DFT results

SiO$_{2}$(101) (α-cristobalite, 4.9 single silanols/nm²), reaction Ga-O-H* + InMe3 → Ga-O-InMe2* + CH4 (next cycle's ligand exchange; following O-H* + GaMe3 → O-GaMe2* + CH4 and then O-GaMe2* + H2O → O-GaMe(OH)* + CH4 and then O-GaMe(OH)* + H2O → O-Ga(OH)2* + CH4; the grafted Ga is bonded to one O and one OH of the surface), slab area 1.63 nm² per cell
functional: r2SCAN+rVV10
remark: not checked against measurements; the reference surface relaxed to a lower form; the starting fragment isn't quite the equation's
E$_{ads}$ before reaction (negative = bound): -1.07 eV
overall reaction energy ΔE (isolated reactants → isolated products): -1.87 eV
ΔE (separated reactants → adsorbed products, before desorption): -1.91 eV
desorption energy of the gas-phase product: 0.03 eV